Computed values

Q: What does DFT-HSE06 give for YScInAl(110) in #216 (film 12.5 angstroms in thickness)?
A: The density of states N(E) averaged over approximately E_F ± 0.2 eV is 0.424 states/eV per atom.